Computed values

r²SCAN run on amorphous InGaZnO₄ generated with a cooling rate of 3 K/ps, O atom (bonded to 1 In and 3 Zn; 2.96 Å from the defect) at an O vacancy (charge 0; the missing O was bonded to 3 In; nearest metals In at 1.9 Å, In at 2.0 Å, In at 2.1 Å, Zn at 2.9 Å and Ga at 3.4 Å) (remark: such values missed their lab check; a learned potential made the glass) finished: quadrupole coupling C_Q of ¹⁷O = -2.68 MHz, field-gradient asymmetry η = 0.82